## 4H-SiC in P63mc, Cu_Si center, 4H polytype, charge 0, spin 3/2, on the hexagonal site of Si, about C3v symmetry, nucleus: C with 4 Si at 1.88 to 1.89 Å, 4.75 Å from the atom with the most spin, mean of 3 alike
DD-PBE0 on HSE06 geometries results
¹³C isotropic hyperfine parameter a_iso: 3.76 MHz
¹³C anisotropic hyperfine parameter b (A∥ = a + 2b): 1.28 MHz
net unpaired spin inside the atomic Voronoi polyhedron: 0.034 electrons